DFT results

## a-InZnO (In:Zn = 1:5), In atom (bonded to 6 O; 3.59 Å from the defect) at an O vacancy (charge +2; the missing O was bonded to 4 Zn; nearest metals Zn at 2.2 Å, Zn at 2.2 Å, Zn at 2.3 Å, Zn at 2.6 Å and In at 2.9 Å)
HSE06 on r2SCAN geometries results
remark: such values missed their lab check, which had only other elements; a learned potential made the glass
quadrupole coupling constant C_Q of ¹¹⁵In: -119 MHz